Computed values

Calculations on the vapor-phase ligand metathesis of Ga(CH3)3 with BCl3 giving Ga(CH3)2Cl and BCl2CH3 with ωB97X-D3(BJ) yield a reaction entropy at 298 K and 1 bar of 12.5 J/(mol K) and a zero-point contribution to the reaction enthalpy of 4.6 kJ/mol.
With ωB97X-D3(BJ), we obtain for the gas-phase oxidative addition RhCp + Si2H6 → Rh(SiH3)2Cp a reaction entropy at 298 K and 1 bar of -157.9 J/(mol K) and a zero-point contribution to the reaction enthalpy of 8.4 kJ/mol.
Calculations on the gas-phase reaction HfCpCl3 + HOSiH2OSiH2OH → Hf(OSiH2OSiH2OH)CpCl2 + HCl (second reactant: a molecular model of a pair of neighbouring silanols; surface modeled: silica) with ωB97X-D3(BJ) yield a reaction entropy at 298 K and 1 bar of -58.4 J/(mol K) and a zero-point contribution to the reaction enthalpy of -9.1 kJ/mol.
With ωB97X-D3(BJ), we obtain for the gas-phase proton-transfer reaction Co(CH2CHCH2)(CO)3 + N2H4 → Co(NH2NH)(CO)3 + CH3CHCH2 a reaction entropy at 298 K and 1 bar of 24.3 J/(mol K) and a zero-point contribution to the reaction enthalpy of -3.0 kJ/mol.
With ωB97X-D3(BJ), we obtain for the addition reaction WOF4 + N2H4 → W(NH2NH)(OH)F4 in the gas phase a reaction entropy at 298 K and 1 bar of -173.4 J/(mol K) and a zero-point contribution to the reaction enthalpy of 5.0 kJ/mol.
With ωB97X-D3(BJ), we obtain for the gas-phase reaction Si(CH3)2(N(CH3)2)2 + cyclo[NHSiH2NHSiH2] → Si(CH3)2(N(CH3)2)(NHSiH2NHSiH2N(CH3)2) (second reactant: a molecular model of a silazane ring of two Si; surface modeled: silicon nitride) (remark: a structure keeps a stray imaginary mode) a reaction entropy at 298 K and 1 bar of -170.1 J/(mol K) and a zero-point contribution to the reaction enthalpy of 7.7 kJ/mol.
With ωB97X-D3(BJ), we obtain for Sn(CH3)4 + SiH4 → Sn(SiH3)(CH3)3 + CH4 (silylation, gas phase) a reaction entropy at 298 K and 1 bar of 10.8 J/(mol K) and a zero-point contribution to the reaction enthalpy of 6.0 kJ/mol.
With ωB97X-D3(BJ), we obtain for the gas-phase reaction Al(CH3)3 + SiH(OSiH3)3 → Al(Si(OSiH3)3)(CH3)2 + CH4 (second reactant: a molecular model of a hydride; surface modeled: silica) (remark: the new group bends back onto the metal, which a surface may not allow) a reaction entropy at 298 K and 1 bar of -30.0 J/(mol K) and a zero-point contribution to the reaction enthalpy of 5.1 kJ/mol.